DFT results

ordered Sc0.25In0.5Ga0.25N [Cmmm] (+2.4% biaxial strain parallel to (001)) was studied in PBE, where its strain energy per atom equals 10.03 meV atom⁻¹ and its mean in-plane stress (negative in compression) equals 5.291 GPa.
Within PET-OMat-S (machine-learned potential), AlAgAu [R3m] (sheared by +3.6% between the [0001] and [11-20] axes) is found to have a strain energy per atom of 2.688 meV atom⁻¹ and a tangential stress of 1.380 GPa.
Within CHGNet 0.3.0 (machine-learned potential), sodium zinc fluoride [Pnma] ((001)-plane biaxial strain: +3%, cell clamped out of plane) is found to have a strain energy per atom of 9.720 meV atom⁻¹ and a mean in-plane stress (negative in compression) of 3.928 GPa.
Within PET-OMat-S (machine-learned potential), Nb2HfCN2 [P3m1] (+1% biaxial strain parallel to (11-20)) is found to have a strain energy per atom of 3.419 meV atom⁻¹ and a mean in-plane stress (negative in compression) of 4.661 GPa.
ordered CdScIn0.5Ga0.5O4 [C2/m] (-1% biaxial strain parallel to (010)) was studied in PET-OMat-S (machine-learned potential), where its strain energy per atom equals 2.001 meV atom⁻¹ and its mean in-plane stress (negative in compression) equals -2.413 GPa.
Within PBE+D3(BJ), Sb2SSeI2 [Pmn21] (+1.2% axial strain in the [010] direction) is found to have a strain energy per atom of 0.377 meV atom⁻¹ and a uniaxial stress (tension positive) of 0.354 GPa.
Ge2BiSbTe5 [R3m] (+0.8% biaxial strain parallel to (0001)) was studied in rev-vdW-DF2, where its strain energy per atom equals 0.737 meV atom⁻¹ and its mean in-plane stress (negative in compression) equals 0.541 GPa.
Ge4N4OS [Cm] (-2% biaxial strain parallel to (001)) was studied in LDA, where its strain energy per atom equals 7.597 meV atom⁻¹ and its mean in-plane stress (negative in compression) equals -4.054 GPa.
inverse perovskite SnSr3O (under uniaxial strain of -3% in the [110] direction, other dimensions fixed) was studied in PBE, where its strain energy per atom equals 7.889 meV atom⁻¹ and its uniaxial stress (tension positive) equals -3.071 GPa.
Within MACE-MPA-0 (machine-learned potential), In3N2P [Cm] (sheared by +1.8% between the [001] and [010] axes) is found to have a strain energy per atom of 0.532 meV atom⁻¹ and a tangential stress of 0.501 GPa.
ZrTiN2O [Cm] (+1.6% uniaxial strain along [100]) was studied in PBEsol, where its strain energy per atom equals 1.385 meV atom⁻¹ and its uniaxial stress (tension positive) equals 2.730 GPa.
Ti3TaSi3Ge [Pmm2] ((001)-plane biaxial strain: +2.4%, cell clamped out of plane) was studied in MACE-MPA-0 (machine-learned potential), where its strain energy per atom equals 13.02 meV atom⁻¹ and its mean in-plane stress (negative in compression) equals 5.325 GPa.
Zn2HgBeTe4 [C2] (+1.6% biaxial strain parallel to (001)) was studied in SevenNet-0 (machine-learned potential), where its strain energy per atom equals 3.165 meV atom⁻¹ and its mean in-plane stress (negative in compression) equals 1.084 GPa.
Within revPBE+D3(BJ), zinc-blende GeC [F-43m] (-1% biaxial strain in the (001) plane) is found to have a strain energy per atom of 2.752 meV atom⁻¹ and a mean in-plane stress (negative in compression) of -3.780 GPa.
Within GFN1-xTB (tight binding), ordered Cd0.5Zn0.5Ga2O4 [C2/m] (-0.5% biaxial strain parallel to (001)) is found to have a strain energy per atom of 0.305 meV atom⁻¹ and a mean in-plane stress (negative in compression) of -0.867 GPa.
calcite-type gallium borate (+1% biaxial strain parallel to (10-10)) was studied in r2SCAN, where its strain energy per atom equals 2.085 meV atom⁻¹ and its mean in-plane stress (negative in compression) equals 3.830 GPa.